Calculated properties

Formula; Symmetry; Case; Functional; Remark; Result
wurtzite AlN; P63mc, No. 186; Li_Al defect, charge -2, no free-carrier scattering, 1e20 defects/cm³; HSE06 (partly with r²SCAN force constants) + T-matrix and Boltzmann transport; "the same calculation in r2SCAN missed its lab check on dopants that give free carriers; the defect's scattering is probably a little low"; "average phonon-defect scattering rate at 2 THz due to force-constant changes only 0.27 ns⁻¹; average phonon-defect scattering rate at 3 THz due to force-constant changes only 1.5 ns⁻¹; average phonon-defect scattering rate at 4 THz due to force-constant changes only 5.3 ns⁻¹; average phonon-defect scattering rate at 6 THz due to force-constant changes only 110 ns⁻¹; average phonon-defect scattering rate at 8 THz due to force-constant changes only 130 ns⁻¹; average phonon-defect scattering rate at 12 THz due to force-constant changes only 150 ns⁻¹"
3C-SiC; -; Ni_i defect, neutral, 1e20 defects/cm³; PBEsol (partly with r²SCAN force constants) + T-matrix and Boltzmann transport; the same calculation in r2SCAN missed its lab check; "average phonon-defect scattering rate at 2 THz due to force-constant changes only 0.085 ns⁻¹; average phonon-defect scattering rate at 3 THz due to force-constant changes only 0.49 ns⁻¹; average phonon-defect scattering rate at 4 THz due to force-constant changes only 1.8 ns⁻¹; average phonon-defect scattering rate at 6 THz due to force-constant changes only 12 ns⁻¹; average phonon-defect scattering rate at 8 THz due to force-constant changes only 47 ns⁻¹; average phonon-defect scattering rate at 12 THz due to force-constant changes only 44 ns⁻¹"
rock-salt MgO; -; N_O defect, neutral, 1 unpaired electron, 1e20 defects/cm³; HSE06 (partly with r²SCAN force constants) + T-matrix and Boltzmann transport; "the same calculation in r2SCAN missed its lab check; leaves out scattering by the defect's spin or reorientation; the change in the bonds probably reaches beyond the atoms calculated"; "average phonon-defect scattering rate at 2 THz due to force-constant changes only 0.56 ns⁻¹; average phonon-defect scattering rate at 3 THz due to force-constant changes only 3.2 ns⁻¹; average phonon-defect scattering rate at 4 THz due to force-constant changes only 12 ns⁻¹; average phonon-defect scattering rate at 6 THz due to force-constant changes only 64 ns⁻¹; average phonon-defect scattering rate at 8 THz due to force-constant changes only 61 ns⁻¹; average phonon-defect scattering rate at 12 THz due to force-constant changes only 76 ns⁻¹"
zinc-blende GeSi; F-43m, No. 216; F_i defect, ordered model, charge -1, no free-carrier scattering, 1e20 defects/cm³; r²SCAN + T-matrix and Boltzmann transport; "this method missed its lab check on dopants that give free carriers; the real, disordered material conducts heat much less well"; "average phonon-defect scattering rate at 0.5 THz due to force-constant changes only 0.0034 ns⁻¹; average phonon-defect scattering rate at 1 THz due to force-constant changes only 0.060 ns⁻¹; average phonon-defect scattering rate at 1.5 THz due to force-constant changes only 0.36 ns⁻¹; average phonon-defect scattering rate at 2 THz due to force-constant changes only 1.7 ns⁻¹; average phonon-defect scattering rate at 3 THz due to force-constant changes only 25 ns⁻¹; average phonon-defect scattering rate at 4 THz due to force-constant changes only 17 ns⁻¹"
c-BN; -; Sb_B defect, charge +2, no free-carrier scattering, 1e20 defects/cm³; PBEsol (partly with r²SCAN force constants) + T-matrix and Boltzmann transport; "the same calculation in r2SCAN missed its lab check on dopants that give free carriers; the defect's scattering is probably a little low; from a small supercell, whose images affect the defect strongly"; "average phonon-defect scattering rate at 3 THz due to force-constant changes only 0.18 ns⁻¹; average phonon-defect scattering rate at 4 THz due to force-constant changes only 0.62 ns⁻¹; average phonon-defect scattering rate at 6 THz due to force-constant changes only 4.0 ns⁻¹; average phonon-defect scattering rate at 8 THz due to force-constant changes only 18 ns⁻¹; average phonon-defect scattering rate at 12 THz due to force-constant changes only 180 ns⁻¹; average phonon-defect scattering rate at 16 THz due to force-constant changes only 120 ns⁻¹"
zinc-blende AlP; F-43m; Zr on Al's site, charge +1, no free-carrier scattering, 1e20 defects/cm³; PBEsol (partly with r²SCAN force constants) + T-matrix and Boltzmann transport; "the same calculation in r2SCAN missed its lab check on dopants that give free carriers; the defect's scattering is probably a little low; from a small supercell, whose images affect the defect strongly"; "average phonon-defect scattering rate at 1 THz due to force-constant changes only 0.40 ns⁻¹; average phonon-defect scattering rate at 1.5 THz due to force-constant changes only 2.5 ns⁻¹; average phonon-defect scattering rate at 2 THz due to force-constant changes only 11 ns⁻¹; average phonon-defect scattering rate at 3 THz due to force-constant changes only 140 ns⁻¹; average phonon-defect scattering rate at 4 THz due to force-constant changes only 84 ns⁻¹; average phonon-defect scattering rate at 6 THz due to force-constant changes only 46 ns⁻¹"
wurtzite BeO; P63mc, No. 186; F_i defect, charge -1, no free-carrier scattering, 1e20 defects/cm³; PBEsol (partly with r²SCAN force constants) + T-matrix and Boltzmann transport; "the same calculation in r2SCAN missed its lab check on dopants that give free carriers; the defect's scattering is probably a little low"; "average phonon-defect scattering rate at 3 THz due to force-constant changes only 2.1 ns⁻¹; average phonon-defect scattering rate at 4 THz due to force-constant changes only 7.6 ns⁻¹; average phonon-defect scattering rate at 6 THz due to force-constant changes only 52 ns⁻¹; average phonon-defect scattering rate at 8 THz due to force-constant changes only 170 ns⁻¹; average phonon-defect scattering rate at 12 THz due to force-constant changes only 190 ns⁻¹; average phonon-defect scattering rate at 16 THz due to force-constant changes only 190 ns⁻¹"
C; Fd-3m; interstitial Cl, charge +1, no free-carrier scattering, 1e20 defects/cm³; HSE06 (partly with r²SCAN force constants) + T-matrix and Boltzmann transport; "the same calculation in r2SCAN missed its lab check on dopants that give free carriers; from a small supercell, whose images affect the defect strongly"; "average phonon-defect scattering rate at 4 THz due to force-constant changes only 0.55 ns⁻¹; average phonon-defect scattering rate at 6 THz due to force-constant changes only 3.6 ns⁻¹; average phonon-defect scattering rate at 8 THz due to force-constant changes only 18 ns⁻¹; average phonon-defect scattering rate at 12 THz due to force-constant changes only 150 ns⁻¹; average phonon-defect scattering rate at 16 THz due to force-constant changes only 120 ns⁻¹; average phonon-defect scattering rate at 24 THz due to force-constant changes only 160 ns⁻¹"
β-Ga2O3; -; H_i defect, charge +1, no free-carrier scattering, 1e20 defects/cm³; HSE06 (partly with r²SCAN force constants) + T-matrix and Boltzmann transport; "the same calculation in r2SCAN missed its lab check on dopants that give free carriers; the defect's scattering is probably a little low"; "average phonon-defect scattering rate at 1.5 THz due to force-constant changes only 0.33 ns⁻¹; average phonon-defect scattering rate at 2 THz due to force-constant changes only 1.4 ns⁻¹; average phonon-defect scattering rate at 3 THz due to force-constant changes only 5.9 ns⁻¹; average phonon-defect scattering rate at 4 THz due to force-constant changes only 38 ns⁻¹; average phonon-defect scattering rate at 6 THz due to force-constant changes only 44 ns⁻¹"
wurtzite GaN; P63mc, No. 186; As_N defect, charge +1, 1 unpaired electron, no free-carrier scattering, 1e20 defects/cm³; HSE06 (partly with r²SCAN force constants) + T-matrix and Boltzmann transport; "the same calculation in r2SCAN missed its lab check on dopants that give free carriers; the defect's scattering is probably a little low; leaves out scattering by the defect's spin or reorientation; rough, as its electronic state depends on the k-points"; "average phonon-defect scattering rate at 1 THz due to force-constant changes only 0.61 ns⁻¹; average phonon-defect scattering rate at 1.5 THz due to force-constant changes only 3.7 ns⁻¹; average phonon-defect scattering rate at 2 THz due to force-constant changes only 15 ns⁻¹; average phonon-defect scattering rate at 3 THz due to force-constant changes only 95 ns⁻¹; average phonon-defect scattering rate at 4 THz due to force-constant changes only 150 ns⁻¹; average phonon-defect scattering rate at 6 THz due to force-constant changes only 80 ns⁻¹"
beta-Si3N4; -; In_Si defect, charge -3, In relaxed off the site, like an interstitial beside a vacancy, no free-carrier scattering, 1e20 defects/cm³; r²SCAN + T-matrix and Boltzmann transport; "this method missed its lab check on dopants that give free carriers; the defect's scattering is probably a little low; this method makes the pure crystal's conductivity far too high"; "average phonon-defect scattering rate at 2 THz due to force-constant changes only 0.91 ns⁻¹; average phonon-defect scattering rate at 3 THz due to force-constant changes only 15 ns⁻¹; average phonon-defect scattering rate at 4 THz due to force-constant changes only 24 ns⁻¹; average phonon-defect scattering rate at 6 THz due to force-constant changes only 160 ns⁻¹; average phonon-defect scattering rate at 8 THz due to force-constant changes only 200 ns⁻¹; average phonon-defect scattering rate at 12 THz due to force-constant changes only 210 ns⁻¹"
zinc-blende AlAs; -; Ti_Al defect, charge +1, no free-carrier scattering, 1e20 defects/cm³; HSE06 (partly with r²SCAN force constants) + T-matrix and Boltzmann transport; "the same calculation in r2SCAN missed its lab check on dopants that give free carriers; the defect's scattering is probably a little low"; "average phonon-defect scattering rate at 0.5 THz due to force-constant changes only 0.028 ns⁻¹; average phonon-defect scattering rate at 1 THz due to force-constant changes only 0.51 ns⁻¹; average phonon-defect scattering rate at 1.5 THz due to force-constant changes only 3.1 ns⁻¹; average phonon-defect scattering rate at 2 THz due to force-constant changes only 12 ns⁻¹; average phonon-defect scattering rate at 3 THz due to force-constant changes only 47 ns⁻¹; average phonon-defect scattering rate at 4 THz due to force-constant changes only 44 ns⁻¹"
zinc-blende InP; F-43m; I on P's site, charge +2, no free-carrier scattering, 1e20 defects/cm³; r²SCAN + T-matrix and Boltzmann transport; "this method missed its lab check on dopants that give free carriers; the defect's scattering is probably a little low"; "average phonon-defect scattering rate at 0.5 THz due to force-constant changes only 0.074 ns⁻¹; average phonon-defect scattering rate at 1 THz due to force-constant changes only 2.5 ns⁻¹; average phonon-defect scattering rate at 1.5 THz due to force-constant changes only 53 ns⁻¹; average phonon-defect scattering rate at 2 THz due to force-constant changes only 65 ns⁻¹; average phonon-defect scattering rate at 3 THz due to force-constant changes only 35 ns⁻¹"
bixbyite In2O3; -; Se_O defect, neutral, 1e20 defects/cm³; HSE06 (partly with r²SCAN force constants) + T-matrix and Boltzmann transport; the same calculation in r2SCAN missed its lab check; "average phonon-defect scattering rate at 0.5 THz due to force-constant changes only 0.044 ns⁻¹; average phonon-defect scattering rate at 1 THz due to force-constant changes only 0.72 ns⁻¹; average phonon-defect scattering rate at 1.5 THz due to force-constant changes only 4.3 ns⁻¹; average phonon-defect scattering rate at 2 THz due to force-constant changes only 21 ns⁻¹; average phonon-defect scattering rate at 3 THz due to force-constant changes only 88 ns⁻¹; average phonon-defect scattering rate at 4 THz due to force-constant changes only 81 ns⁻¹"
zinc-blende GaSb; F-43m, No. 216; Ge_Ga defect, charge +1, no free-carrier scattering, 1e20 defects/cm³; r²SCAN + T-matrix and Boltzmann transport; "this method missed its lab check on dopants that give free carriers; the defect's scattering is probably a little low; the change in the bonds probably reaches beyond the atoms calculated"; "average phonon-defect scattering rate at 0.5 THz due to force-constant changes only 0.0026 ns⁻¹; average phonon-defect scattering rate at 1 THz due to force-constant changes only 0.052 ns⁻¹; average phonon-defect scattering rate at 1.5 THz due to force-constant changes only 2.2 ns⁻¹; average phonon-defect scattering rate at 2 THz due to force-constant changes only 6.9 ns⁻¹; average phonon-defect scattering rate at 3 THz due to force-constant changes only 0.58 ns⁻¹"
zinc-blende BP; -; Be_B defect, charge -1, no free-carrier scattering, 1e20 defects/cm³; HSE06 (partly with r²SCAN force constants) + T-matrix and Boltzmann transport; the same calculation in r2SCAN missed its lab check on dopants that give free carriers; "average phonon-defect scattering rate at 1.5 THz due to force-constant changes only 0.014 ns⁻¹; average phonon-defect scattering rate at 2 THz due to force-constant changes only 0.046 ns⁻¹; average phonon-defect scattering rate at 3 THz due to force-constant changes only 0.24 ns⁻¹; average phonon-defect scattering rate at 4 THz due to force-constant changes only 0.86 ns⁻¹; average phonon-defect scattering rate at 6 THz due to force-constant changes only 8.4 ns⁻¹; average phonon-defect scattering rate at 8 THz due to force-constant changes only 51 ns⁻¹"
α-Al2O3; R-3c; Be on Al's site, charge -1, Be relaxed off the site, no free-carrier scattering, 1e20 defects/cm³; r²SCAN + T-matrix and Boltzmann transport; "this method missed its lab check on dopants that give free carriers; the defect's scattering is probably a little low"; "average phonon-defect scattering rate at 2 THz due to force-constant changes only 0.23 ns⁻¹; average phonon-defect scattering rate at 3 THz due to force-constant changes only 1.6 ns⁻¹; average phonon-defect scattering rate at 4 THz due to force-constant changes only 44 ns⁻¹; average phonon-defect scattering rate at 6 THz due to force-constant changes only 40 ns⁻¹; average phonon-defect scattering rate at 8 THz due to force-constant changes only 65 ns⁻¹; average phonon-defect scattering rate at 12 THz due to force-constant changes only 92 ns⁻¹"
zinc-blende GaAs; F-43m; Ge on Ga's site, charge +1, no free-carrier scattering, 1e20 defects/cm³; PBEsol (partly with r²SCAN force constants) + T-matrix and Boltzmann transport; "the same calculation in r2SCAN missed its lab check on dopants that give free carriers; the defect's scattering is probably a little low"; "average phonon-defect scattering rate at 0.5 THz due to force-constant changes only 0.0013 ns⁻¹; average phonon-defect scattering rate at 1 THz due to force-constant changes only 0.024 ns⁻¹; average phonon-defect scattering rate at 1.5 THz due to force-constant changes only 0.41 ns⁻¹; average phonon-defect scattering rate at 2 THz due to force-constant changes only 5.7 ns⁻¹; average phonon-defect scattering rate at 3 THz due to force-constant changes only 12 ns⁻¹; average phonon-defect scattering rate at 4 THz due to force-constant changes only 0.81 ns⁻¹"
zinc-blende BAs; -; Cr_B defect, charge +1, 2 unpaired electrons, no free-carrier scattering, 1e20 defects/cm³; PBEsol (partly with r²SCAN force constants) + T-matrix and Boltzmann transport; "the same calculation in r2SCAN missed its lab check on dopants that give free carriers; leaves out scattering by the defect's spin or reorientation; from a small supercell, whose images affect the defect strongly"; "average phonon-defect scattering rate at 1.5 THz due to force-constant changes only 0.98 ns⁻¹; average phonon-defect scattering rate at 2 THz due to force-constant changes only 3.9 ns⁻¹; average phonon-defect scattering rate at 3 THz due to force-constant changes only 130 ns⁻¹; average phonon-defect scattering rate at 4 THz due to force-constant changes only 130 ns⁻¹; average phonon-defect scattering rate at 6 THz due to force-constant changes only 65 ns⁻¹; average phonon-defect scattering rate at 8 THz due to force-constant changes only 49 ns⁻¹"
ZnInGaO4; R3m, No. 160; F_O defect, ordered model, (1 Ga + 3 Zn)-coordinated O site, charge +1, no free-carrier scattering, 1e20 defects/cm³; HSE06 (partly with r²SCAN force constants) + T-matrix and Boltzmann transport; "the same calculation in r2SCAN missed its lab check on dopants that give free carriers; the defect's scattering is probably a little low; the real, disordered material conducts heat much less well"; "average phonon-defect scattering rate at 0.5 THz due to force-constant changes only 0.016 ns⁻¹; average phonon-defect scattering rate at 1 THz due to force-constant changes only 0.32 ns⁻¹; average phonon-defect scattering rate at 1.5 THz due to force-constant changes only 2.9 ns⁻¹; average phonon-defect scattering rate at 2 THz due to force-constant changes only 37 ns⁻¹; average phonon-defect scattering rate at 3 THz due to force-constant changes only 37 ns⁻¹; average phonon-defect scattering rate at 4 THz due to force-constant changes only 38 ns⁻¹"
c-Si; -; Gd_Si defect, charge +1, Gd relaxed off the site, no free-carrier scattering, 1e20 defects/cm³; HSE06 (partly with r²SCAN force constants) + T-matrix and Boltzmann transport; "the same calculation in r2SCAN missed its lab check on dopants that give free carriers; from a small supercell, whose images affect the defect strongly"; "average phonon-defect scattering rate at 1 THz due to force-constant changes only 0.35 ns⁻¹; average phonon-defect scattering rate at 1.5 THz due to force-constant changes only 1.9 ns⁻¹; average phonon-defect scattering rate at 2 THz due to force-constant changes only 8.7 ns⁻¹; average phonon-defect scattering rate at 3 THz due to force-constant changes only 76 ns⁻¹; average phonon-defect scattering rate at 4 THz due to force-constant changes only 190 ns⁻¹; average phonon-defect scattering rate at 6 THz due to force-constant changes only 140 ns⁻¹"
wurtzite ZnO; P63mc, No. 186; F_i defect, charge -1, no free-carrier scattering, 1e20 defects/cm³; HSE06 (partly with r²SCAN force constants) + T-matrix and Boltzmann transport; "the same calculation in r2SCAN missed its lab check on dopants that give free carriers; the defect's scattering is probably a little low; the longest shear waves are probably too slow"; "average phonon-defect scattering rate at 0.5 THz due to force-constant changes only 0.027 ns⁻¹; average phonon-defect scattering rate at 1 THz due to force-constant changes only 0.38 ns⁻¹"
monoclinic HfO2; P21/c, No. 14; S_O defect, threefold O site, neutral, S relaxed off the site, 1e20 defects/cm³; r²SCAN + T-matrix and Boltzmann transport; "this method missed its lab check; the host's anharmonic force constants fit less well than usual"; "average phonon-defect scattering rate at 1.5 THz due to force-constant changes only 2.2 ns⁻¹; average phonon-defect scattering rate at 2 THz due to force-constant changes only 9.2 ns⁻¹; average phonon-defect scattering rate at 3 THz due to force-constant changes only 50 ns⁻¹; average phonon-defect scattering rate at 4 THz due to force-constant changes only 63 ns⁻¹; average phonon-defect scattering rate at 6 THz due to force-constant changes only 110 ns⁻¹; average phonon-defect scattering rate at 8 THz due to force-constant changes only 120 ns⁻¹"
cubic GaP; -; vanadium on the gallium site, neutral, 2 unpaired electrons, 1e20 defects/cm³; HSE06 (partly with r²SCAN force constants) + T-matrix and Boltzmann transport; "the same calculation in r2SCAN missed its lab check; leaves out scattering by the defect's spin or reorientation; from a small supercell, whose images affect the defect strongly"; "average phonon-defect scattering rate at 0.5 THz due to force-constant changes only 0.0081 ns⁻¹; average phonon-defect scattering rate at 1 THz due to force-constant changes only 0.14 ns⁻¹; average phonon-defect scattering rate at 1.5 THz due to force-constant changes only 0.88 ns⁻¹; average phonon-defect scattering rate at 2 THz due to force-constant changes only 3.6 ns⁻¹; average phonon-defect scattering rate at 3 THz due to force-constant changes only 22 ns⁻¹"